dissociative ionization of gaseous Ni(CO)3(OH2) by electron impact to give Ni(CO)2(OH2) + CO⁺ + 2 e⁻ by PBE0-D3(BJ)//ωB97X-D3(BJ) (remark: not checked against measurements) → reaction threshold energy from thermochemistry at 0 K 15.12 eV
formation of the loosely bound complex In(OH2)⁻ and a free Cl atom by DEA to InCl(OH2) in the gas phase by B2GP-PLYP-D3(BJ)//ωB97X-D3(BJ) (remark: not checked against measurements) → reaction threshold energy from thermochemistry at 0 K 4.18 eV
the gas-phase dissociative electron attachment e⁻ + dmap → (CH3)2NCH2CHCH3 + O⁻, parent molecule: 1-dimethylamino-2-propoxyl radical by CCSD(T)//ωB97X-D3(BJ) (remark: not checked against measurements) → reaction threshold energy from thermochemistry at 0 K 2.56 eV
gas-phase negative ion formation via e⁻ + FeCl2(CO)2 → FeCl(CO)2 + Cl⁻ by ωB97M-V//ωB97X-D3(BJ) (remark: not checked against measurements; a ground state's spin is unsure) → reaction threshold energy from thermochemistry at 0 K -0.11 eV